MnBr3 (No. 162) | r2SCAN+rVV10 | total magnetic moment per atom 1.0 μB per atom
Li7Ti2Ag6 (I4/mmm) | r2SCAN | total magnetic moment per atom 0.0 μB per atom